Computed values

compound  case  functional  remark  distance from Si to its nearest bonded I neighbour [Å]  largest bonded Si–I distance [Å]  Si–Ti(surf) bond length [Å]  vertical distance above the highest heavy atom of the adsorbate-free surface [Å]
pristine TiN(100)  Si atom (in I3Si; bonded to 3 I, and to Ti of the surface) of reacted SiI4 (split into I3Si (on Ti) and I (on Ti)), surface coverage 0.86 nm⁻²  r2SCAN+rVV10  other products may be lower  2.48  2.60  2.62  2.5